DFT results

With ωB97M-V//ωB97X-D3(BJ), we obtain for gaseous SnH2(SMe) (name: dihydrido(methanethiolato)tin) (remark: not checked against measurements) an adiabatic ionization energy of 7.01 eV.